1. monoclinic HfO2 in P21/c, Li on Hf's site, net spin 1 μB at charge -2 and 0 μB at charge -3: HISS (remark: one charge is never the lowest (negative U); this method missed its lab check) ε(2-/3-) − Ev 2.02 eV, Ec − ε(2-/3-) 4.56 eV
2. SiGe (space group F-43m) doped with 3.7×10²⁰ cm⁻³ P occupying 1.56% of the Ge sublattice, chemically ordered alloy, periodic neutral impurities, r2SCAN lattice of the undoped host, spin-orbit coupling neglected: LAK on r2SCAN geometries (remark: the same calculation in HSE06 missed its lab check) electron effective mass from the plasma frequency (undoped host, rigid bands, same n) 0.338 mₑ, unscreened free-carrier plasma energy from rigid filling of the undoped host's conduction bands to the same electron concentration 1.22 eV
3. MoAl12 in Im-3, r2SCAN structure: DFT-r2SCAN average Fermi velocity 6.25 ×10⁵ m/s
4. wurtzite zinc(II) oxide in P63mc, no. 186, Al_{Zn}, [defect] = 1×10²⁰ cm⁻³, q = +1, ignoring scattering from mobile carriers: HSE06 (partly with r2SCAN force constants) + T-matrix and Boltzmann transport (remark: the same calculation in r2SCAN missed its lab check on dopants that give free carriers; the defect's scattering is probably a little low) mean defect-induced phonon scattering rate at 1.5 THz 0.96 ns⁻¹, mean defect-induced phonon scattering rate at 2 THz 2.6 ns⁻¹, mean defect-induced phonon scattering rate at 3 THz 14 ns⁻¹, mean defect-induced phonon scattering rate at 4 THz 36 ns⁻¹